1. Mn3AlB4 (Pmmm, #47), -1% equibiaxial strain in (001): SevenNet-l3i5 (machine-learned potential) (remark: doubtful: it relaxed to a cell whose proportions differ from the given one's by over 8%) total energy per atom referenced to zero strain 2.029 meV per atom, average in-plane stress (σxx + σyy)/2 (tensile > 0) -3.816 GPa
2. SrIr3Ga2 (P6/mmm), +3.38% shear strain between [1-100] and [11-20]: SG4 total energy per atom referenced to zero strain 5.257 meV per atom, tangential stress 2.815 GPa
3. face-centered cubic argon, +1.6% equibiaxial strain in (111): r2SCAN+D3(BJ) total energy per atom referenced to zero strain 0.403 meV per atom, average in-plane stress (σxx + σyy)/2 (tensile > 0) 0.102 GPa
4. TlFeSe2 (C2/m, #12), -3% uniaxial deformation along [010]: HSE03 (remark: not the ground state; doubtful) total energy per atom referenced to zero strain 5.948 meV per atom, uniaxial normal stress (compression negative) -2.396 GPa
5. cadmium diarsenide (I4122, #98), -1.6% equibiaxial strain in (100): r²SCAN total energy per atom referenced to zero strain 2.398 meV per atom, average in-plane stress (σxx + σyy)/2 (tensile > 0) -0.875 GPa
6. RbLi3S2 (C2/m), +0.75% biaxial strain in the (100) plane: GGA-PBEsol total energy per atom referenced to zero strain 0.199 meV per atom, average in-plane stress (σxx + σyy)/2 (tensile > 0) 0.360 GPa
7. LaFCl2 (P63/mmc, #194), biaxially strained by +1.6% in the (0001) plane, cell otherwise fixed: r2SCAN+D3(BJ) total energy per atom referenced to zero strain 5.506 meV per atom, average in-plane stress (σxx + σyy)/2 (tensile > 0) 2.501 GPa
8. Au4B (R-3m), -0.8% biaxial strain in the (0001) plane: PET-OMat-S (machine-learned potential) total energy per atom referenced to zero strain 1.020 meV per atom, average in-plane stress (σxx + σyy)/2 (tensile > 0) -1.134 GPa
9. In6GaBi (P4/mmm, #123), +1.5% equibiaxial strain in (100): MACE-MPA-0 (machine-learned potential) total energy per atom referenced to zero strain 0.069 meV per atom, average in-plane stress (σxx + σyy)/2 (tensile > 0) 0.039 GPa
10. Sc3InN4 (C2/c, #15), -1.5% equibiaxial strain in (001): MACE-MPA-0 (machine-learned potential) total energy per atom referenced to zero strain 7.234 meV per atom, average in-plane stress (σxx + σyy)/2 (tensile > 0) -6.774 GPa
11. high quartz (silicon(IV) oxide), +2.4% uniaxial deformation along [0001]: non-SCC DFTB (tight binding) total energy per atom referenced to zero strain 2.329 meV per atom, uniaxial normal stress (compression negative) 2.464 GPa
12. BiVCl6 (R-3, #148), +2% strain along [0001], no Poisson relaxation: SevenNet-0 (machine-learned potential) total energy per atom referenced to zero strain 1.134 meV per atom, uniaxial normal stress (compression negative) 0.632 GPa
13. TaWMo4CuIr (Pmm2), +1% biaxial strain in the (010) plane: HISS total energy per atom referenced to zero strain 5.660 meV per atom, average in-plane stress (σxx + σyy)/2 (tensile > 0) 5.971 GPa
14. Zr2CoSi2 (C2/m, #12), -1.5% uniaxial deformation along [001]: SevenNet-0 (machine-learned potential) total energy per atom referenced to zero strain 1.633 meV per atom, uniaxial normal stress (compression negative) -2.191 GPa
15. hexagonal-diamond germanium (P63/mmc, #194), [0001], [1-100] shear strain component = +4.5%: GFN1-xTB (tight binding) total energy per atom referenced to zero strain 4.149 meV per atom, tangential stress 1.219 GPa
16. W4Se5S3 (Cm), -0.75% uniaxial strain along [010]: r2SCAN+D3(BJ) total energy per atom referenced to zero strain 0.766 meV per atom, uniaxial normal stress (compression negative) -1.626 GPa
17. Fe3CoMn2 (C2/m, #12), +0.8% equibiaxial strain in (001): CHGNet 0.3.0 (machine-learned potential) total energy per atom referenced to zero strain 0.781 meV per atom, average in-plane stress (σxx + σyy)/2 (tensile > 0) 1.396 GPa
18. MnFe2Si (Fm-3m, #225), +1.5% equibiaxial strain in (001): MACE-MPA-0 (machine-learned potential) total energy per atom referenced to zero strain 4.312 meV per atom, average in-plane stress (σxx + σyy)/2 (tensile > 0) 4.197 GPa
19. MgMoN2 (P63/mmc), +1% uniaxial strain along [11-20]: CHGNet 0.3.0+D3(BJ) (machine-learned potential) total energy per atom referenced to zero strain 0.601 meV per atom, uniaxial normal stress (compression negative) 1.949 GPa
20. SrPd2AsP3 (Imm2, #44), -1.6% equibiaxial strain in (010): PET-OMat-S (machine-learned potential) total energy per atom referenced to zero strain 4.933 meV per atom, average in-plane stress (σxx + σyy)/2 (tensile > 0) -2.545 GPa
21. W2Si3C5 (Imm2, #44), -1.5% uniaxial deformation along [010]: MACE-MPA-0 (machine-learned potential) total energy per atom referenced to zero strain 1.573 meV per atom, uniaxial normal stress (compression negative) -2.945 GPa
22. MgCd3Zn2Se6 (Cm, #8), biaxially strained by -1.5% in the (001) plane, cell otherwise fixed: PET-OMat-S (machine-learned potential) total energy per atom referenced to zero strain 4.191 meV per atom, average in-plane stress (σxx + σyy)/2 (tensile > 0) -1.696 GPa
23. SrRuFeO6 (P-31c, #163), -3% equibiaxial strain in (0001): CHGNet 0.3.0 (machine-learned potential) total energy per atom referenced to zero strain 8.866 meV per atom, average in-plane stress (σxx + σyy)/2 (tensile > 0) -3.772 GPa
24. Ca2TiSnPN3 (Pm, #6), +1.2% equibiaxial strain in (001): GGA-PBEsol total energy per atom referenced to zero strain 2.371 meV per atom, average in-plane stress (σxx + σyy)/2 (tensile > 0) 2.280 GPa